CaFO (space group C2/m, monoclinic) by HSEsol+SOC (remark: doubtful) => orientationally averaged effective hole mass (harmonic average) 6.795 m_e
AlCa₂Ni₂ (space group Immm, orthorhombic) by BEEF-vdW => E_form -0.3 eV atom⁻¹
chromium(II) oxide (CrO) (space group P6̄2m, hexagonal) by r2SCAN+SOC (remark: not the ground state) => net magnetization 1.8 μ_B/atom
Ag₅Sc (space group C2/m, monoclinic), +1% biaxial strain in the (010) plane by r2SCAN meta-GGA => a-axis length 9.434 Å, b lattice parameter 3.965 Å, cell parameter along the c axis 6.050 Å, D_calc 9.008 g cm⁻³, average nearest-neighbor distance 2.893 Å, shortest Ag–neighbor distance in the first coordination shell 2.882 Å
FeIr₂Mo (space group P4/mmm, tetragonal) by HSE06 hybrid DFT => lowest ω_opt(Γ) (< 0 if imaginary) 87.56 cm^-1
Ti2FeIr (space group P4/mmm) by WC => near-Fermi-level density of states (DOS, window half-width ≈ 0.2 eV) 0.724 states/eV per atom, Fermi-surface average of vF 3.343 10⁵ m/s, DOS spin polarization near EF 38.70 %, maximum site-projected spin moment 0.987 μB
SrCaNb2O6 (space group Pmn21), +2.25% uniaxial strain along [010], other dimensions held by r2SCAN meta-GGA => near-Fermi-level density of states (DOS, window half-width ≈ 0.4 eV) 0.307 states/eV per atom, strain energy Es 4.712 meV per atom, longitudinal stress in uniaxial tension (+) or compression (−) 5.727 GPa
CsF₆Ir (space group R3̄m, rhombohedral), +1.5% uniaxial strain along [0001] by PBEsol+SOC => maximum site-projected spin moment 0.692 μB, largest single-atom μ_orb (magnitude) 0.268 μB